First-principles data

TASK run on regular As-As bond with 2 added H atoms near the Al2O3/As-terminated In0.5Ga0.5As(001) interface, 1.2 Å deep in In0.5Ga0.5As, measured from interface 2, its As-terminated (001) bottom face adjoining Al2O3 (remark: one site in one model; one charge is only metastable; the passivant doesn't stay bonded at the defect; includes a wider rearrangement of the stack; its depth differs with its charge; the same calculation in HSE06 missed its lab check) finished: E_t − E_v (+2/+1), In0.5Ga0.5As = -1.34 eV, E_t − E_v (+2/0), In0.5Ga0.5As = -1.02 eV